Calculated properties

We ran DFT (PBE) on a sheet of BP and found that its ionisation energy is 5.32 eV.

When a 2D form of ordered InTe0.5Se0.5 is calculated with rSCAN (remark: doubtful), the ionisation energy is 5.78 eV.

When a 2D form of MoS2 is calculated with hybrid DFT (HSE06), the ionisation energy is 6.31 eV.

We ran HSEsol on a 2D form of AgBiPCl (under an in-plane biaxial strain of +1%) (remark: doubtful) and found that its ionisation energy is 4.60 eV.

We ran PW91 on a 2D form of ordered W0.75Mo0.25S2 and found that its ionisation energy is 5.85 eV.

We ran DFT (LDA) on a sheet of WSSe (remark: doubtful) and found that its ionisation energy is 5.32 eV.

We ran rev-vdW-DF2 on a 2D form of MoTe2 and found that its ionisation energy is 5.09 eV.

When a 2D form of SnSb2S2Te2 (under an in-plane biaxial strain of +1%) is calculated with HSE06@PBE (remark: doubtful), the ionisation energy is 4.82 eV.

When a 2D form of InCr3O4Cl4 (under an in-plane biaxial strain of +0.75%) is calculated with DFT (PBEsol) (remark: doubtful), the ionisation energy is 5.57 eV.

When a sheet of InCl3 is calculated with DFT (LDA), the ionisation energy is 8.30 eV.

When a 2D form of CdSn3O4 is calculated with DFT (r2SCAN) (remark: doubtful), the ionisation energy is 5.39 eV.

When a 2D form of ordered In0.5Ga0.5S is calculated with DFT (PBEsol) (remark: doubtful), the ionisation energy is 6.55 eV.

We ran HSE06@PBE on a 2D form of Bi3SbTe6 (uniaxial ε = -2.4% along the shortest lattice translation) and found that its ionisation energy is 5.42 eV.

We ran optB88-vdW on a 2D form of W2Mo2S5Se3 (remark: doubtful) and found that its ionisation energy is 5.38 eV.

We ran HSE06+D3(BJ) on a 2D form of ordered Ge0.5Sn0.5I2 (under an in-plane biaxial strain of -0.75%) and found that its ionisation energy is 6.26 eV.

We ran LAK on a 2D form of ordered Cd0.5Zn0.5F2 (uniaxial ε = +3.6% along the shortest lattice translation) and found that its ionisation energy is 9.11 eV.

We ran DFT (r2SCAN) on a 2D form of InI and found that its ionisation energy is 4.84 eV.

When a 2D form of ZrSSe is calculated with DFT (PBE) (remark: doubtful), the ionisation energy is 5.83 eV.

We ran PBE0@PBE on a 2D form of ordered Hf0.5Zr0.5S2 (in-plane uniaxial ε = +3%, ⊥ shortest lattice translation) and found that its ionisation energy is 7.34 eV.

When a sheet of WS2 is calculated with hybrid DFT (HSE06), the ionisation energy is 6.09 eV.

When a 2D form of CdSMoO6 is calculated with DFT (LDA), the ionisation energy is 8.92 eV.

We ran revTPSS on a 2D form of LiSbSe2 (under an in-plane biaxial strain of +2%) and found that its ionisation energy is 4.85 eV.

When a 2D form of ordered MoSe0.5S1.5 (under an in-plane biaxial strain of +1.6%) is calculated with DFT (r2SCAN) (remark: doubtful), the ionisation energy is 5.73 eV.

When a 2D form of SnO2 (in the PtO2 lattice) is calculated with DFT (r2SCAN), the ionisation energy is 8.97 eV.

When a 2D form of SnSe2 (under an in-plane biaxial strain of +3%) is calculated with DFT (PBE), the ionisation energy is 6.47 eV.

We ran HSE06@PBE on a sheet of Sb2Se2Te (remark: doubtful) and found that its ionisation energy is 5.49 eV.

We ran DFT (PBE) on a 2D form of ordered Hf0.75Zr0.25Se2 (under an in-plane biaxial strain of +0.75%) and found that its ionisation energy is 5.66 eV.

When a 2D form of ordered MoSe1.75S0.25 is calculated with DFT (PBEsol) (remark: doubtful), the ionisation energy is 5.34 eV.

We ran DFT (LDA) on a 2D form of SnO (in-plane uniaxial ε = +2.25%, ⊥ shortest lattice translation) and found that its ionisation energy is 5.57 eV.

We ran DFT (LDA) on a 2D form of ordered In0.5Ga0.5Te (remark: doubtful) and found that its ionisation energy is 5.50 eV.

When a 2D form of ordered W0.5Mo0.5S2 is calculated with vdW-DF, the ionisation energy is 5.86 eV.

We ran DFT (r2SCAN) on a sheet of Al4TeSe2S (remark: doubtful) and found that its ionisation energy is 5.77 eV.